{"formula": "Bi12O16(AsO4)", "sg": "#197", "xc": "DFT-r2SCAN", "partial DOS of Bi 6s states at EF per eV and Bi atom": 0.020, "partial DOS of Bi 6p states at EF per eV and Bi atom": 0.31, "partial DOS of As 4s states at EF per eV and As atom": 0.002, "partial DOS of As 4p states at EF per eV and As atom": 0.006, "partial DOS of O 2p states at EF per eV and O atom": 0.038}
{"formula": "CuAg2Zn", "sg": "#44", "xc": "DFT-r2SCAN", "ε′(633 nm)": -19, "absorptive part ε2 of the complex permittivity for 633 nm light": 3.5}
{"formula": "Ba3Zn2Sb4", "sg": "#12", "xc": "r²SCAN+rVV10", "shortest Zn–Sb bond length [angstrom]": 2.74, "shortest Ba–Sb bond length [angstrom]": 3.45}
{"formula": "MnNbS4", "sg": "#10", "xc": "r²SCAN+rVV10", "C44 [GPa]": 6.8, "C55 [GPa]": 5.3, "C66 [GPa]": 41.4, "C15 [GPa]": 1.7, "C25 [GPa]": 0.3, "C35 [GPa]": 0.2}
{"formula": "ScZrGe", "sg": "#129", "xc": "DFT-r2SCAN", "ε′(633 nm)": 8.2, "absorptive part ε2 of the complex permittivity for 633 nm light": 20}
{"formula": "Mg2Ta2Ir3", "sg": "#166", "xc": "DFT-r2SCAN", "partial DOS of Ta 5d states at EF per eV and Ta atom": 0.35, "partial DOS of Ir 5d states at EF per eV and Ir atom": 0.19}
{"formula": "Ba2PbTe3", "sg": "#71", "xc": "r²SCAN+rVV10", "Vzz at the Ba nucleus [×10²¹ V/m²]": -1.74, "asymmetry parameter of the electric field gradient at Ba": 0.51, "magnitude of the Ba quadrupole coupling constant [MHz]": 9.94, "max. NQR freq. (Ba) [MHz]": 5.18, "Vzz at the Pb nucleus [×10²¹ V/m²]": 7.66, "asymmetry parameter of the electric field gradient at Pb": 0.30}
{"formula": "C20H14F2O3", "sg": "#2", "xc": "r²SCAN+rVV10", "atomic volume [Å³/atom]": 9.6}
{"formula": "Rh4Zn3Al", "sg": "#123", "xc": "DFT-r2SCAN", "ωp [eV]": 6.17, "√⟨v_F²⟩ [×10⁵ m/s]": 7.34, "λ × ρ0 [×10⁻¹⁶ Ω m²]": 9.72, "minimum plasma frequency [eV]": 5.14, "largest intraband plasma frequency [eV]": 6.63, "ρλ product along the best axis [×10⁻¹⁶ Ω m²]": 8.43}
{"formula": "Ca2MgP2", "sg": "Cmc21", "xc": "DFT-r2SCAN", "splitting of the top two valence bands [eV]": 0.00}
{"formula": "CeNiBiH2", "sg": "#194", "xc": "DFT-r2SCAN", "ρ × λ (worst axis) [×10⁻¹⁶ Ω m²]": 83.1}
{"formula": "CaMg2Br6", "sg": "#12", "xc": "r²SCAN+rVV10", "me* along b [m₀]": 0.38, "electron effective mass in a direction tilted 12 degrees from the perpendicular to the ab plane [m₀]": 0.45, "effective mass of electrons at an angle of 12° to the crystallographic a axis [m₀]": 0.71}